First-principles data

β-Si3N4(0001) with 6.0 NH2 and 6.0 NH per nm², band of the twist of CH2 bonded to C and N (3 modes per cell) at the reacting site after the step N-H* + Hf(NEtMe)4 → N-Hf(NEtMe)3* + HNEtMe, 1.5 nm² cell by DFT-PBEsol (remark: such values missed their lab check in r2SCAN+rVV10; the product may have lower forms) → mean harmonic wavenumber weighted by IR intensity 1261 cm-1
4H-carborundum, P–C complex (P_C–C_i), 4H polytype, charge +1, C1 symmetry, local vibrational mode: the highest of 2, mainly a stretch of C-C by RPBE at r2SCAN's lattice → wave number within the harmonic approximation 1175 cm-1
elemental silicon, H–O complex (H_i–O_i), charge +1, Cs symmetry, local vibrational mode: the 2nd highest of 4, shared by the defect's O and H by HSE06 at r2SCAN's lattice → harmonic frequency calculated in the 64-atom host supercell with one k-point 1132 cm-1
otherwise H-covered Ge(110), band of the bend of GeH bonded to three Ge (4 modes per cell) at the reacting site after the step SiH4(g) → SiH3* + H* (at two bonded surface atoms (bare Ge and bare Ge)), 1.4 nm² cell by rev-vdW-DF2 (remark: the product may have lower forms) → mean harmonic wavenumber weighted by IR intensity 543 cm-1
α-cristobalite SiO2(101) at a coverage of 4.9 NH2 nm⁻², band of the twist of CH2 bonded to C and N (3 modes per cell) at the reacting site after the step N-H* + Hf(NEtMe)4 → N-Hf(NEtMe)3* + HNEtMe, 1.6 nm² supercell by DFT-PBEsol (remark: such values missed their lab check in r2SCAN+rVV10; one of several forms of this termination; the product may have lower forms) → mean harmonic wavenumber weighted by IR intensity 1270 cm-1
AlN(10-10), with one NH2 on each top Al and one H on each top N, band of the antisymmetric N-H stretch of weakly hydrogen-bonded NH2 bonded to Al and Hf (one mode per cell) at the reacting site after the step N-H* + Hf(NMe2)4 → N-Hf(NMe2)3* + HNMe2, 0.9 nm² cell by rev-vdW-DF2 (remark: the product may have lower forms) → wave number (harmonic) 3321 cm-1
adsorbate-free Ru(0001), band of the C-H stretch of CH3 bonded to Ru and Si (the highest in wavenumber of 3 such; 2 modes per cell) at the reacting site before the step Cl* + SiMe3* → SiMe3Cl (earlier: SiMe3Cl dissociates at its bond to Cl), 1.0 nm² supercell by rev-vdW-DF2 (remark: such values missed their lab check in r2SCAN+rVV10) → mean harmonic wavenumber weighted by IR intensity 2937 cm-1
gallium mononitride, vacancy–H complex (Va_N–H_i), charge 0, Cs symmetry, local vibrational mode: the 2nd highest of 3, a bend or wag of H across its bonds to Ga and Ga by HSE06 at r2SCAN's lattice → wave number within the harmonic approximation 842 cm-1